Calculated properties

Task: estimate the HSE06+D3 result for ReB2-type ruthenium diboride.
Answer: density 7.97 g/cm³ and energy above competing phases 26 meV/atom
Experimentally, RuB2 (Pmmn) has a density of 7.567 g/cm³ (X-ray).

Task: estimate the r2SCAN result for IrTc₂N (P6̄m2).
Answer: density 14.04 g/cm³, energy above competing phases 88 meV/atom, cohesive energy 6.26 eV/atom and states at Fermi level 0.71 per eV per atom

Q: What does r2SCAN+rVV10 give for AlCuGe₂N₄ (Pc)?
A: The density is 5.58 g/cm³, the energy above competing phases is 51 meV/atom and the cohesive energy is 4.90 eV/atom.

Q: What does r2SCAN+rVV10 give for stannite Cu2CdSnSe4 (I-42m)?
A: The density is 5.78 g/cm³, the energy above competing phases is 9 meV/atom, the cohesive energy is 3.40 eV/atom and the states at Fermi level is 0.00 per eV per atom.
As measured, Cu2CdSnSe4 (I-42m) has a density of 5.77 g/cm³ (tetragonal, calculated from lattice parameters, X-ray).

Q: What does r2SCAN+U give for Mo2O3(PO4)2 (Fmm2)?
A: The density is 3.47 g/cm³ and the energy above competing phases is 24 meV/atom.

Task: estimate the r2SCAN result for Sc3RuN (Pm-3m).
Answer: density 5.10 g/cm³, energy above competing phases 207 meV/atom, cohesive energy 5.60 eV/atom and states at Fermi level 0.64 per eV per atom

Task: estimate the r2SCAN+rVV10 result for indium(II) sulfide (Cmce).
Answer: density 5.41 g/cm³, energy above competing phases 13 meV/atom and cohesive energy 3.54 eV/atom
Experimentally, InS (Pnnm) has a density of 5.18 g/cm³.

Task: estimate the r2SCAN result for Mn₂Zn₂GeO₈ (C2/m).
Answer: density 5.50 g/cm³, energy above competing phases 21 meV/atom and cohesive energy 4.63 eV/atom

Task: estimate the r2SCAN result for Lu₂CN (P4/mmm).
Answer: density 11.28 g/cm³, energy above competing phases 155 meV/atom, cohesive energy 6.40 eV/atom and states at Fermi level 0.41 per eV per atom

Task: estimate the r2SCAN result for In₃Zn₂CdLi₃As₃P₃ (Pmm2).
Answer: density 4.83 g/cm³, energy above competing phases 68 meV/atom and cohesive energy 2.78 eV/atom

Task: estimate the optB86b-vdW result for SnPb₂As₂ (R3̄m).
Answer: density 8.16 g/cm³, energy above competing phases 26 meV/atom and states at Fermi level 0.29 per eV per atom

Task: estimate the r2SCAN+rVV10 result for AuAgSiSe₃ (Cc).
Answer: density 6.49 g/cm³, energy above competing phases 86 meV/atom and cohesive energy 3.54 eV/atom

Task: estimate the r2SCAN result for NbHgO₂ (P6̄m2).
Answer: density 9.10 g/cm³, energy above competing phases 199 meV/atom, cohesive energy 5.04 eV/atom and states at Fermi level 0.54 per eV per atom

Task: estimate the r2SCAN result for Ti2TaO2N3 (Cmcm).
Answer: density 6.16 g/cm³, energy above competing phases 3 meV/atom and cohesive energy 6.86 eV/atom

Q: What does r2SCAN+rVV10 give for NbInBr₆ (P312)?
A: The density is 4.52 g/cm³, the energy above competing phases is 84 meV/atom and the cohesive energy is 3.26 eV/atom.

Task: estimate the r2SCAN result for NbLiB₄ (P6/mmm).
Answer: density 4.26 g/cm³, energy above competing phases 36 meV/atom, cohesive energy 5.98 eV/atom and states at Fermi level 0.10 per eV per atom

Q: What does r2SCAN give for TiNb2Ge (P42/mmc)?
A: The density is 7.60 g/cm³, the energy above competing phases is 112 meV/atom, the cohesive energy is 5.71 eV/atom and the states at Fermi level is 1.22 per eV per atom.

Task: estimate the r2SCAN result for Ca₃As₂F₄ (Pmm2).
Answer: density 3.74 g/cm³, cohesive energy 4.80 eV/atom and states at Fermi level 0.102 per eV per atom

Q: What does r2SCAN+rVV10 give for LiVS2 (C2/m)?
A: The density is 3.26 g/cm³, the energy above competing phases is -33 meV/atom and the cohesive energy is 4.56 eV/atom.

Q: What does optB86b-vdW give for Nb₃As₂Te₂ (R3̄m)?
A: The density is 7.62 g/cm³, the energy above competing phases is 47 meV/atom and the states at Fermi level is 0.62 per eV per atom.

Q: What does LDA give for Mg4BeSi10O25 (Cmme)?
A: The density is 2.36 g/cm³ and the energy above competing phases is 51 meV/atom.

Q: What does r2SCAN give for In₂Na₂Sb₇As (P2₁/m)?
A: The density is 5.17 g/cm³, the energy above competing phases is 12 meV/atom and the cohesive energy is 2.55 eV/atom.

Task: estimate the r2SCAN+rVV10 result for Ca5Y3Te8 (P4/mmm).
Answer: density 5.05 g/cm³, energy above competing phases 20 meV/atom, cohesive energy 4.53 eV/atom and states at Fermi level 0.28 per eV per atom

Task: estimate the r2SCAN result for CrV₅Ta₄Ge₂ (Amm2).
Answer: density 11.02 g/cm³, cohesive energy 5.81 eV/atom and states at Fermi level 0.94 per eV per atom

Task: estimate the r2SCAN result for Sc₄Ag₃NaS₈ (C2).
Answer: density 4.09 g/cm³, energy above competing phases 0 meV/atom and cohesive energy 4.66 eV/atom

Task: estimate the r2SCAN+rVV10 result for MoHg₃O₄ (P2/c).
Answer: density 8.00 g/cm³, energy above competing phases 89 meV/atom and cohesive energy 3.59 eV/atom

Task: estimate the r2SCAN result for Zr₂CH₂ (P3̄m1).
Answer: density 6.09 g/cm³, energy above competing phases -127 meV/atom, cohesive energy 5.64 eV/atom and states at Fermi level 0.13 per eV per atom

Task: estimate the r2SCAN result for ReBa₃N₄H (I4/mcm).
Answer: density 6.60 g/cm³, energy above competing phases -102 meV/atom and cohesive energy 4.88 eV/atom

Q: What does r2SCAN+rVV10 give for RhAlSe₃ (R3m)?
A: The density is 5.56 g/cm³, the energy above competing phases is 49 meV/atom and the cohesive energy is 4.25 eV/atom.

Q: What does r2SCAN give for CuPt₂Zr₂YSb₄ (Cc)?
A: The density is 9.44 g/cm³ and the cohesive energy is 4.95 eV/atom.

Task: estimate the r2SCAN result for V₂MnN₃ (Cmcm).
Answer: density 6.30 g/cm³, energy above competing phases 72 meV/atom, cohesive energy 5.52 eV/atom and states at Fermi level 0.12 per eV per atom

Q: What does r2SCAN give for L21 AlCu₂Sc?
A: The density is 5.66 g/cm³, the energy above competing phases is -17 meV/atom, the cohesive energy is 4.29 eV/atom and the states at Fermi level is 0.37 per eV per atom.